1. SrSc4Zn5, (110) film, about 7 Å thick (on the ordered crystal's own axes), with Ba for the outermost Sr: r2SCAN meta-GGA vacuum work function 3.29 eV
2. ZnIrScY, (110) surface slab, around 10 Å in thickness: DFT (PBEsol) vacuum work function 3.38 eV
3. AgYMg2 (110) (space group #216), 9.9 Å thick layer: DFT (PBEsol) vacuum work function 3.47 eV
4. NiAg2Al5 (space group R3m), (11-20) surface, 5.7 Å film: DFT-LDA (remark: doubtful: the cells may differ in a second way, such as a distortion that only some of them made, so their differences needn't come from the stated change) vacuum work function 4.32 eV